DFT results

When Cd on Sr's site in Aurivillius-phase SrBi2Ta2O9 (space group Cmc21) is calculated with HSE06, the nearest-neighbour distance dNN of Cd (neighbour: O), charge 0 is 2.31 Å and the displacement of Cd from the lattice site in charge state 0 is 0.09 Å. When Si-site Cd in HfSiO4 (space group I41/amd) is calculated with r2SCAN, the nearest-neighbour distance dNN of Cd (neighbour: O), charge -2 is 1.96 Å, the displacement of Cd from the lattice site in charge state -2 is 0.48 Å, the nearest-neighbour distance dNN of Cd (neighbour: O), charge -4 is 2.10 Å and the displacement of Cd from the lattice site in charge state -4 is 0.87 Å. We ran HSE06 on Hf-site Cd in HfZrO4 (space group P-1) (ordered alloy) (remark: this charge state isn't settled) and found that its nearest-neighbour distance dNN of Cd (neighbour: O), charge +2 is 2.13 Å, its displacement of Cd from the lattice site in charge state +2 is 0.24 Å, its nearest-neighbour distance dNN of Cd (neighbour: O), charge +1 is 2.21 Å, its displacement of Cd from the lattice site in charge state +1 is 0.30 Å, its nearest-neighbour distance dNN of Cd (neighbour: O), charge 0 is 2.14 Å and its displacement of Cd from the lattice site in charge state 0 is 0.13 Å.